DFT results

Task: estimate the GGA-PBEsol result for the band of the O-H stretch of weakly hydrogen-bonded OH bonded to Si (the lower in wavenumber of 2 such; 2 modes per cell) at the reacting site before the step O-SiMe3* + Sn(NMe2)4 → O-Sn(NMe2)3* + SiMe3(NMe2) (earlier: SiMe3(NMe2) binds at O-H and loses NMe2 as HNMe2) on α-cristobalite SiO2(101) with 4.9 single silanols per nm² (1.6 nm² cell) (remark: such values missed their lab check in r2SCAN+rVV10).
Answer: harmonic wavenumber (intensity-weighted mean) 3497 cm-1